Calculated properties

Sn2Pb2SSe3 [Pm, no. 6] by rev-vdW-DF2 => mean atomic volume 27.6 Å³ per atom
Mg2ZnO3 [P-6m2, no. 187], +1% biaxial strain in the (0001) plane by mBJ => direction-averaged hole mass mh (harmonic mean) 2.748 mₑ
Sc2F3Br3 [R3, no. 146] by vdW-DF-cx (remark: doubtful) => direction-averaged hole mass mh (harmonic mean) 0.943 mₑ
Ta4Al3Ru [Im-3m, no. 229] by DFT-PBE => mean atomic volume 16.4 Å³ per atom
ordered Ni2Ge0.5Sn0.5 [P-6m2, no. 187] by r2SCAN+rVV10 => density of electronic states g(E) within roughly 0.2 eV on either side of the Fermi level 0.594 states/eV per atom
YAgTe2 [P-42_1m, no. 113], +2% uniaxial strain along [110], other dimensions held by PBE0@PBE => computed Eg^dir 2.362 eV
Ag2S [Fm-3m, no. 225] by HSEsol => computed Eg 0.00 eV; vs measured: Ag2S (α, monoclinic): band gap = 1.0 eV (298 K, approximate)
H3Cu2O3I [R-3m, no. 166] by DFT-PBEsol (remark: doubtful) => mean atomic volume 11.7 Å³ per atom